| formula | method | remark | result |
|---|---|---|---|
| Bi2In4S9(100)/Ge(100) junction, coincidence cell 2 | r2SCAN+rVV10 | - | work of separation (WoS) 0.611 J/m2; closest atomic contact across the interface 2.27 Å; interface dipole potential step ΔV 0.141 eV |
| PtSb(10-11)/K2PtS2(011) junction | r2SCAN+rVV10 | - | closest atomic contact across the interface 2.37 Å; interface dipole potential step ΔV 2.40 eV |
| CaO(100)/Ca3SnO(100) junction | r2SCAN+rVV10 | - | work of separation (WoS) 0.978 J/m2; closest atomic contact across the interface 2.29 Å; interface dipole potential step ΔV -0.843 eV |
| In(101)/Ta2O5(100) | r2SCAN+rVV10 | - | interfacial distance 2.45 Å |
| AlxGa1−xSb (x = 0.5)–In0.3125Al0.6875As0.8125Sb0.1875 heterointerface on a (001) In0.9375Al0.0625As substrate | HSE06 with spin–orbit coupling | - | band offset CBM(In0.3125Al0.6875As0.8125Sb0.1875) − CBM(Al0.5Ga0.5Sb) -0.436 eV; band offset VBM(Al0.5Ga0.5Sb) − VBM(In0.3125Al0.6875As0.8125Sb0.1875) 0.467 eV; calculated bandgap of Al0.5Ga0.5Sb 1.17 eV; calculated bandgap of In0.3125Al0.6875As0.8125Sb0.1875 1.20 eV |
| film of WC(10-10) on SrCN2(01-12) | r2SCAN+rVV10 with HSE06 band edges | this method failed a lab check: a barrier's change between two metals on one substrate | barrier height ΦBn 2.15 eV; barrier height ΦBp 2.26 eV |
| InxGa1−xAs (x = 0.875)–InAs1−xPx (x = 0.6875) heterointerface on a (001) In0.625Al0.375As substrate | HSE06 with spin–orbit coupling | - | band offset CBM(InAs0.3125P0.6875) − CBM(In0.875Ga0.125As) 0.314 eV; band offset VBM(In0.875Ga0.125As) − VBM(InAs0.3125P0.6875) 0.335 eV; calculated bandgap of In0.875Ga0.125As 0.362 eV; calculated bandgap of InAs0.3125P0.6875 1.01 eV |
| Bi2O2S(021)/InSe(0001) [P63/mmc] junction | r2SCAN+rVV10 | - | work of separation (WoS) 0.251 J/m2; closest atomic contact across the interface 3.40 Å; interface dipole potential step ΔV 0.102 eV |
| film of NbAs2(001) on SrCN2(01-12), coincidence cell 4 | r2SCAN+rVV10 with HSE06 band edges | this method failed a lab check: a barrier's change between two metals on one substrate | barrier height ΦBn 1.31 eV; barrier height ΦBp 3.10 eV |
| BaSe(100)/SrCN2(01-12) stack | r2SCAN+rVV10 with HSE06 band edges | - | band offset VBM(BaSe) − VBM(SrCN2) 0.579 eV; band offset CBM(BaSe) − CBM(SrCN2) -1.16 eV |
| ZrSi on AlP(001) | r2SCAN with HSE06 band edges | this method failed a lab check: a barrier's change between two contacts on one III–V crystal; this method failed a lab check: a barrier's change between two nitrides or other such compounds on Si or Ge | barrier height ΦBn 0.339 eV; barrier height ΦBp 1.92 eV |
| P63/mmc BN(0001) on R-3 ZnTiO3(0001) | r2SCAN+rVV10 with HSE06 band edges | - | band offset VBM(BN) − VBM(ZnTiO3) -0.502 eV; band offset CBM(BN) − CBM(ZnTiO3) 0.254 eV |